r2SCAN+rVV10 gives a vacuum-separated HfO2 (110) slab containing 8 cation planes and constructed from the non-centrosymmetric orthorhombic structure (space group Pca2_1) (polar axis along c, 3 HCl adsorbed on each surface per 36 Å² cell) (remark: not checked against measurements; some molecules are loosely bound and turn easily; sensitive to the arrangement of H) a mean cation–anion bond length in cation layer 1 (numbered from the higher-vacuum-level side) of 2.209 Å, a mean cation–anion bond length in cation layer 2 (numbered from the higher-vacuum-level side) of 2.135 Å, a mean cation–anion bond length in cation layer 3 (numbered from the higher-vacuum-level side) of 2.129 Å, a mean cation–anion bond length in cation layer 4 (numbered from the higher-vacuum-level side) of 2.127 Å, a mean cation–anion bond length in cation layer 5 (numbered from the higher-vacuum-level side) of 2.127 Å and a mean cation–anion bond length in cation layer 6 (numbered from the higher-vacuum-level side) of 2.129 Å.
r2SCAN+rVV10 gives a free-standing (110) film of 7 cation layers cut from tetragonal (P42/nmc) ZrO2 (indexed on a 3.6 × 3.6 × 5.2 Å cell, bare) (remark: not checked against measurements; it may have no barrier to the lower form; only metastable) an average bond length in cation layer 1 from the surface (averaged over both surfaces) of 2.082 Å, an average bond length in cation layer 2 from the surface (averaged over both surfaces) of 2.154 Å, an average bond length in cation layer 3 from the surface (averaged over both surfaces) of 2.161 Å and an average bond length in cation layer 4 from the surface (averaged over both surfaces) of 2.154 Å.
r2SCAN+rVV10 predicts that a freestanding (011)-oriented antipolar Pbca Hf0.5Zr0.5O2 thin film with a thickness of 3 cation layers (indices based on a 10.0 × 5.2 × 5.1 Å unit cell, layered Hf/Zr ordering, bare surfaces) (remark: not checked against measurements; the film left that phase as it relaxed, and what it became depends on the search) has a mean cation–anion bond length in cation layer 1 (numbered from the higher-vacuum-level side) of 2.068 Å, a mean cation–anion bond length in cation layer 2 (numbered from the higher-vacuum-level side) of 2.086 Å and a mean cation–anion bond length in cation layer 3 (numbered from the higher-vacuum-level side) of 2.059 Å.